Computed values

Compound  Symmetry  Case  Functional  Remark  Result
Hf3Mn2Ag  P4/mmm  -  PET-OMat-S (machine-learned potential)  -  elastic constant C44 39.93 GPa; Poisson's ratio (Hill average) 0.338; longitudinal speed of sound in a polycrystal 3.922 km/s; transverse speed of sound in a polycrystal 1.938 km/s; elastic Debye temperature 250.8 K
PuNiC2  #38  (010) facet, film 6.8 angstroms in thickness  PBEsol  -  mean distance to the nearest neighbour 1.795 Å; distance between the film's outermost nuclei 5.684 Å; shortest distance between two atoms 1.352 Å
TiCuSn4  #124  Zr-on-Ti substitution (Zr(Ti)), substitution level 1/4  PBEsol  -  substitution energy 0.0 eV
kieserite-type H2MnSeO5  -  -  DD-RSH-CAM  not the ground state  calculated widest gap near the Fermi level 6.282 eV; calculated gap between filled and empty levels 6.282 eV; largest spin moment on one atom 4.509 μB
Cd2MnNbO6  #5  -  r²SCAN  not the ground state  bulk modulus 160 GPa
RuIr3  #221  Co-on-Ir substitution (Co(Ir)), substitution level 1/24  r²SCAN  -  lattice constant a 3.820 Å; mean distance from the doped site to its 12 nearest neighbours 2.690 Å; change in volume per atom -0.569 %
MgLa2N2  #139  (101) facet, film 10.8 angstroms in thickness  r2SCAN+SOC  -  calculated band gap 0.0 eV
MgZrAu6  C2/m  Hf substituting for Zr, 1 in 4  HSE06  -  substitution energy 0.1 eV
Ni2Ge3O8  #12  (100) facet, film 9.4 angstroms in thickness  r²SCAN  -  ionization energy 5.6 eV
SrCa5O6  C2/m  -  SevenNet-l3i5+D3(BJ) (machine-learned potential)  -  volume 14 Å³/atom
Pb4S3Se  Pmmn  (100) surface, 6.3 Å film  WC  doubtful: it includes the strain energy of another functional's geometry  surface energy 0.7 J/m2
HfWMo2Si8  #65  neutral H interstitial (H(i)), 24 atoms per supercell  r²SCAN  -  largest shift of a host atom 0.094 Å
Hf4Fe  #87  (100) facet, film 11.5 angstroms in thickness  HISS  doubtful: it includes the strain energy of another functional's geometry  surface energy 2.3 J/m2
LaPd2Au  #51  Hf-on-La substitution (Hf(La)), substitution level 1/8  PBEsol+DMFT  doubtful: differences from other cells or methods may come from unequal k-meshes, smearings or other settings  largest instantaneous moment of a d shell 0.724 μB
BaSrAgSbO6  I-4  -  LDA  doubtful: the cell and its end members may not have kept one structure  energy of mixing from Ba2AgSbO6 and Sr2AgSbO6 in the I4/m structure 3.634 meV/atom
CsKTaBr4I2  #119  -  vdW-DF2  -  formation energy -1.6 eV/atom
CuAgZnBr4  P222  -  BLYP  -  bulk modulus 22 GPa
NbCl3Br  #12  -  r2SCAN+D3(BJ)  -  shear modulus (Hill average) 9.30 GPa; Young's modulus (Hill average) 23.87 GPa; Poisson's ratio (Hill average) 0.284
Sc2ZrAl6  #191  (10-10) facet, film 19.9 angstroms in thickness  HSE06  doubtful: it includes the strain energy of another functional's geometry  surface energy 1.3 J/m2
Cs4CdHgTe4  I222  -  r²SCAN  doubtful  hole mass (harmonic mean over directions) 1.386 m_e
Pd3Pt3AlIn  C2/m  -  SCAN+rVV10  -  density of states within about 0.4 eV of the Fermi level 0.673 states/eV per atom; energy of mixing from Pd6AlIn and Pt6AlIn in the Fm-3m structure -6.497 meV/atom
TiCoNi2Si2  #11  -  PBEsol  -  calculated band gap 0.0 eV
IrAu2Zn5  #139  (100) facet, film 10.0 angstroms in thickness  LDA  -  density of states within about 0.2 eV of the Fermi level 0.254 states/eV per atom
CdScTa  #42  -  PET-OMat-S (machine-learned potential)  -  volume 20 Å³/atom
Mg2Ag3In  #164  (10-10) facet, film 4.1 angstroms in thickness  vdW-DF-cx  -  density of states within about 0.2 eV of the Fermi level 0.345 states/eV per atom
PtTe5  Cmmm  (100) surface, 4.1 Å film  r²SCAN  -  mean distance to the nearest neighbour 2.716 Å; distance between the film's outermost nuclei 1.873 Å; shortest distance between two atoms 2.540 Å
Ba2SrB2O6  #12  (100) facet, film 8.5 angstroms in thickness  WC  -  calculated smallest direct gap 2.932 eV
VW2GeSi5  #107  (110) facet, film 4.5 angstroms in thickness  r²SCAN  -  work function 4.5 eV
Ti2WCuAl8  #38  Hg-on-Al substitution (Hg(Al)) (next to 6 Al, 2 Cu, 2 Ti and 2 W), substitution level 1/24  r²SCAN  -  lattice constant a 8.049 Å; lattice constant b 3.876 Å; lattice constant c 11.76 Å; mean distance from the doped site to its 12 nearest neighbours 2.818 Å; change in volume per atom 0.979 %
Pb8S5SeTe2  P2/m  neutral Pb vacancy (next to 3 S, 2 Se and 1 Te), 32-atom cell, from the pure elements  mBEEF  doubtful: it includes the strain energy of another functional's geometry  formation energy 1.9 eV
CaRhCu4  #216  Ag-on-Cu substitution (Ag(Cu)), substitution level 1/16  LDA  -  density of states within about 0.4 eV of the Fermi level 0.412 states/eV per atom
Mg2NiSi  #194  (11-20) facet, film 10.2 angstroms in thickness  HISS  doubtful: it includes the strain energy of another functional's geometry  surface energy 1.2 J/m2